Computed values

Cu4Ag2Al9 (P-1) was studied in PET-MAD-S 1.6 (machine-learned potential), where its bulk modulus equals 98 GPa. Within r2SCAN meta-GGA, Ti7FeN2 (Fm-3m) (remark: not the ground state) is found to have a bulk modulus of 170 GPa.